DFT results

formula, space group, system, functional, remark, density of states within about 0.4 eV of the Fermi level [states/eV per atom]
Mg₄La₂RhAg, "Amm2, #38", "K_La center (13-fold site), sublattice concentration 1/8", HSE06, -, 0.494
Zr₄RhGe, "I422, #97", "Sb_Ge center, sublattice concentration 1/4", HSE06, -, 0.751
Zr₅Pb₃Te, "P6₃/mcm, #193", "neutral V_Pb center, supercell of 36 atoms", rev-vdW-DF2, -, 0.654
V₃TeSe, "Cmcm, #63", -, r²SCAN+D3(BJ), -, 0.734
Ni₃Sb, "Pm3̄n, #223", "neutral Oᵢ center, supercell of 32 atoms", TM, "doubtful: the average over energy may be far from the value at the Fermi level itself, and can even change the other way", 0.940
enargite-type Cu₃SbS₄, -, "Ge_S center (site 3 of 3), sublattice concentration 1/16", LDA, -, 0.378
V₁₀Ga₆C, "P3̄1m, #162", -, PBEsol, -, 0.743
La₂YSn, "P4/mmm, #123", "Pb_Sn center, 25% Pb substitution", LDA, -, 1.268